r2SCAN meta-GGA predicts that Nb2Ru2Sb2H [Cm] (no spin) has a volume of 17 Å³/atom.
r2SCAN meta-GGA predicts that orthorhombic RhAcSb [Pnma] has a volume of 25 Å³/atom.